Simulation summary

* interstitial H near the Al2O3/GaAs(001) interface, the GaAs being As-terminated, As-terminated lower (001) surface of GaAs adjoining Al2O3 (interface 2), 1.0 Å into GaAs, attached to 1 As when the charge is +1 and 1 As when it is -1: HSE06 (remark: one site in one model; a metastable level; this method missed its lab check; includes rebonding) vertical level above valence band of GaAs (charge 0 to +1) 0.22 eV, relaxation energy after the vertical transition (charge 0 to +1) 0.87 eV, mass-weighted displacement ΔQ between the charge states (+1/0) 15.9 amu^½ Å